First-principles data

At the r2SCAN meta-GGA level, InNiF6 (R-3) shows a net magnetic moment μ of 0.4 μB per atom. At the HSE06 hybrid DFT level, ZrCo2As2 (I4/mmm) (on the lattice of ZrCo2P2) shows a net magnetic moment μ of 0.3 μB per atom. According to HISS, inverse Heusler Mn2CoSi has a net magnetic moment μ of 2.2 μB per atom. At the r2SCAN+SOC level, LiPd2Ni9 (P-3m1) shows a net magnetic moment μ of 0.6 μB per atom. According to rVV10, TiTe2 (I4/mmm) has a net magnetic moment μ of 0.4 μB per atom. According to HSE06 hybrid DFT, Ba3FeBi2O9 (P-3m1) has a net magnetic moment μ of 0.3 μB per atom. According to HSEsol, half-Heusler ErPtBi (-2% biaxial strain in the (001) plane) has a net magnetic moment μ of 1.0 μB per atom. At the WC level, Ti3Mg2 (R-3m) shows a net magnetic moment μ of 0.4 μB per atom.